First-principles data

Crystal & Space group & Theory & Mean atomic volume [Å^3/atom] \\
\hline
Sn3Te4 & C2/m & r²SCAN+rVV10 & 31.8 \\
C13H15NO6 & P2_1 & r²SCAN+rVV10 & 8.4 \\
RbCdI3·H2O & Cc & r²SCAN+rVV10 & 29.4 \\
LaIrGaN & P4/nmm & r2SCAN & 17.5 \\